First-principles data

Compound	Space group	System	Theory	Remark	⁹¹Zr isotropic hyperfine coupling constant [MHz]
monoclinic zirconium(IV) oxide	P21/c	O-site N paired with O-site N, charge +1, spin 1/2, on the O site with 3 Zr at a mean 2.09 Å and the O site with 3 Zr at a mean 2.09 Å, about C1 symmetry, nucleus: Zr with 6 O at 2.04 to 2.30 Å and 1 N at 2.22 Å, 3.07 Å from the atom with the most spin	hybrid DFT (HSE06)	the isotropic part is numerically unsure by about 3 MHz; the isotropic part lacks core polarization	-56.1
HfZrO4	Pc	Y on Zr's site next to interstitial H, polar orthorhombic phase, Hf and Zr in alternate (001) planes, charge +1, spin 1/2, about C1 symmetry, nucleus: Zr with 7 O at 2.07 to 2.20 Å and 1 H at 2.43 Å, 3.2 Å from the atom with the most spin	hybrid DFT (HSE06)	a lower, rearranged state exists; the isotropic part is numerically unsure by about 3 MHz; the isotropic part lacks core polarization	3.02